| crystal | symmetry | system | theory | remark | equilibrium activation energy for diffusion by the Pd vacancy mechanism, relative to its most stable site (Pd-rich limit) [eV] | equilibrium activation energy Q for diffusion via Pd vacancies in the Si-rich limit, measured from its lowest-energy site [eV] |
|---|---|---|---|---|---|---|
| Pd2 Si1 | P6̄2m, No. 189 | Ag dissolved, chemical-potential range limited by precipitation of the pure elements or by vacancies forming spontaneously, without other compounds as competing phases | PBEsol on r2SCAN geometries | the same calculation in r2SCAN missed its lab check | 4.09 | 2.00 |